First-principles data

formula & system & theory & remark & formation energy relative to 0.5 perovskite CaTiO$_3$ + 0.5 perovskite CaHfO$_3$ [meV per formula unit] \\
\hline
perovskite-type CaTiO$_3$ in which hafnium replaces 4 of the titanium atoms in 8 formula units & disorder modeled by one quasirandom supercell at zero stress & DFT (LDA) & not checked against measurements & 83.8 \\